Simulation summary

* Mg3Hg2Te5 [R3m]: PET-MAD-S 1.6 (machine-learned potential) frequency of the lowest Γ-point optical mode (negative values denote imaginary frequencies) 15.14 cm⁻¹